Calculated properties

Crystal	System	Functional	Bader charge of the reacting Mo atom at the transition state [e]	Bader charge of the reacting Ru atom at the transition state [e]	Bader charge of the reacting C atom at the transition state [e]
Mo(110) + (2×1)-O(3-fold hollow) at θ = 1/2	reaction Ru(tmm)(CO)3 → Ru(tmm)(CO)2* + CO* (Ru(tmm)(CO)3 = tricarbonyl(trimethylenemethane)ruthenium) at a full inhibitor layer of (dimethylamino)trimethylsilane (bound by SiMe3(NMe2) → SiC3H9* + C2H6N*; 1.1 per nm²), less one molecule per cell,, supercell area of 1.82 nm²	r2SCAN+rVV10	0.43	0.79	0.85